Simulation summary

Within HSE06 on r2SCAN geometries, an In atom (bonded to 5 O; 3.06 Å from the defect) at interstitial H (charge +1; as a hydroxyl; nearest metals Ga at 2.4 Å, In at 2.6 Å, In at 2.9 Å, In at 3.1 Å and In at 3.3 Å) in amorphous phase of In-Ga-Zn-O with 10:1:1 cation stoichiometry (remark: such values missed their lab check, which had only other elements; a learned potential made the glass; includes a lasting rearrangement of the glass) is found to have an indium-115 quadrupolar coupling C_Q of -213 MHz.
An O atom (bonded to 2 Ga and 1 Zn; 3.26 Å from the defect) at interstitial H (charge +1; as a hydroxyl; nearest metals In at 2.6 Å, In at 2.6 Å, In at 2.8 Å, Ga at 3.3 Å and In at 3.3 Å) in a-InGaZnO4 was studied in HSE06 on r2SCAN geometries (remark: such values missed their lab check; a learned potential made the glass), where its ¹⁷O quadrupolar coupling constant C_Q equals 6.17 MHz.
Within rev-vdW-DF2 with spin-orbit coupling, a 4-layer stack of WS2 in AbA BaB AcA CaC stacking (sites lettered from the bottom, anions in capitals) (remark: not checked against measurements) is found to have a VBM at Γ relative to the vacuum level above of -5.408 eV, a layer 1 contribution to the VBM (layers counted from the bottom) of 6 %, a layer 2 contribution to the VBM (layers counted from the bottom) of 33 %, a layer 3 contribution to the VBM (layers counted from the bottom) of 47 %, a layer 4 contribution to the VBM (layers counted from the bottom) of 14 % and an E_CBM(0.53 Γ→K) − E_vac (top side) of -4.394 eV.
polar orthorhombic (Pca21) ZrO2 with In on 6.25% of the cation sites and compensating vacancies on 1.56% of the O sites ((111) film at 0% biaxial strain, one quasi-random Zr30In2O63 cell) was studied in r2SCAN+rVV10 (remark: not checked against measurements), where its orientationally averaged static dielectric constant, clamped cell equals 24.6, its clamped out-of-plane dielectric constant of the film (static) equals 24.4, its tr(ε∞)/3 equals 5.00, its static dielectric constant along the long a axis at fixed strain equals 20.9, its clamped static relative permittivity along b equals 25.8 and its static dielectric constant along the polar c axis at fixed strain equals 27.3.
Within ωB97M(2)//PBE0-D3(BJ), the gas-phase reaction InEt3 → InHEt2 + C2H4 (remark: not checked against measurements) is found to have a ΔH‡_298K for a single step of 142.1 kJ/mol.
polar Pca2₁ HfO2 with anion-site N at 3.12% and charge-compensating O vacancies at 1.56% of the O sites (single-domain (001)-oriented film, +2% biaxial strain, Hf32O61N2 supercell, axis 1 along the long axis, axis 3 along the polarization referenced to fluorite) was studied in PBEsol (remark: not checked against measurements), where its e33 piezoelectric coefficient equals -1.66 C m⁻², its e31 piezoelectric coefficient equals -2.49 C m⁻², its e32 piezoelectric coefficient equals -1.53 C m⁻², its e15 piezoelectric coefficient equals -0.48 C m⁻² and its e24 piezoelectric coefficient equals 0.48 C m⁻².
Within ωB97M-V//ωB97X-D3(BJ), the gas-phase dissociation GaCl(NEt2)⁻ → GaCl⁻ + NEt2 (remark: not checked against measurements) is found to have a D(0 K) of 2.97 eV.
Within CCSD(T)//ωB97X-D3(BJ), Cl⁻ production by DEA to gas-phase HfCl3Br with HfCl2Br as the neutral fragment (remark: not checked against measurements) is found to have a 0 K thermochemical limit for the reaction of 1.67 eV.